Calculated properties

* NiCoGeSi [Pmm2]: rev-vdW-DF2 (remark: doubtful: it relaxed to a cell whose proportions differ from the given one's by over 8%) electronic density of states near the Fermi level (within about 0.2 eV) 0.562 states/eV per atom, mean Fermi velocity ⟨v_F⟩ 3.118 10⁵ m/s
* ZnCu2MgO4 [P3m1]: PBE volume per atom 12.1 Å³/atom
* Ni3Pt2Co3 [P4mm]: WC magnetic moment per atom 1.00 Bohr magnetons per atom
* CdCa2Sb [Amm2]: LDA formation energy -0.76 eV per atom
* Zr4BNS2 [P-3m1]: PBEsol crystallographic density D_x 6.190 g cm⁻³, nearest-neighbor distance averaged over all atoms 2.408 Å, a 3.420 Å, unit-cell parameter c 12.02 Å
* ZrTiPb2O6 [P4/mmm]: SevenNet-l3i5 (machine-learned potential) (remark: without LO-TO splitting) maximum zone-center phonon frequency (no LO-TO splitting) 764 1/cm
* Pb2Ti2Ca [P4/nmm]: PBEsol volume per atom 25.2 Å³/atom
* ZnCdTe2 [P3m1]: SevenNet-l3i5 (machine-learned potential) volume per atom 33.0 Å³/atom
* ZrMn6Al3As3 [P-6m2], +4.5% biaxial strain in the (0001) plane, other dimensions held: PBEsol magnetic moment per atom 0.95 Bohr magnetons per atom
* In3P2As [Imm2]: PBE+D2 (remark: doubtful: the gap is so narrow that the bands may be inverted) electron effective mass m* 0.03 m_e
* ZrHfN2 [C2/m], -3% uniaxial strain along [001]: PBE volume per atom 11.8 Å³/atom
* Zn3HgS4 [Pm], at 4.5 GPa: PET-MAD-S 1.6 (machine-learned potential) volume per atom 19.9 Å³/atom